DFT results

compound; case; method; remark; passivation reaction energy (negative if exothermic) exchanging atoms with N2 molecules and H2 molecules (Fermi level at mid-gap of orthorhombic HfO2) [eV]; passivation reaction energy (negative if exothermic) from NH3, releasing H2 (Fermi level at mid-gap of orthorhombic HfO2) [eV]
V_O–NH complex near the o-HfO₂(100)/a-SiO₂ interface; 0.7 Å from interface 1, on the orthorhombic HfO₂ side; r²SCAN; "one site in one model; a lower state of another sort isn't counted; not checked against measurements"; -0.51; 0.48